DFT results

SnIrBaGe [No. 129], Pt substitutional on Ir, 1 in 8 by r2SCAN+D3(BJ) -> density of states within about 0.4 eV of the Fermi energy 0.436 states/eV per atom
Pt$_4$S$_3$Te$_5$ [No. 156], neutral S vacancy (site 1 of 3), 36-atom cell by rVV10 -> density of states within about 0.4 eV of the Fermi energy 0.421 states/eV per atom
TiMo2TaSi4 [Pmm2] by HSE06 -> density of states within about 0.4 eV of the Fermi energy 0.356 states/eV per atom
Mn5Si3-type Zr$_5$Si$_3$ [No. 193], Pb substitutional on Si, 5.56% Pb by PBEsol -> density of states within about 0.4 eV of the Fermi energy 0.527 states/eV per atom
A15 IrNb$_3$ by MN15-L -> density of states within about 0.4 eV of the Fermi energy 0.786 states/eV per atom
In$_3$AuNi$_2$Y$_3$ [No. 157], Sc substitutional on Y, 1 in 9 by WC -> density of states within about 0.4 eV of the Fermi energy 0.626 states/eV per atom
Zn$_2$Cu$_2$Sr$_3$As$_4$ [No. 164], neutral Cu-on-As antisite (3-fold site), 33-atom cell by SCAN+rVV10 -> density of states within about 0.4 eV of the Fermi energy 0.184 states/eV per atom
Au5Sn [R32], Re substituting for Sn, 1 in 4 by r²SCAN -> density of states within about 0.4 eV of the Fermi energy 0.415 states/eV per atom
PtMoHf$_2$ [No. 123], vanadium substitutional on Hf, 1 in 16 by PBEsol -> density of states within about 0.4 eV of the Fermi energy 0.649 states/eV per atom
ScBiS2 [C2/c], (010) surface, 9.1 Å film by r²SCAN -> density of states within about 0.4 eV of the Fermi energy 0.215 states/eV per atom
Hf3Zr2C3N2 [P1], neutral Hf-on-Zr antisite (site 1 of 2), 30-atom cell by r2SCAN+SOC -> density of states within about 0.4 eV of the Fermi energy 0.209 states/eV per atom
AlZnMg$_6$ [No. 12], neutral Zn interstitial, 32-atom cell by mBEEF -> density of states within about 0.4 eV of the Fermi energy 0.368 states/eV per atom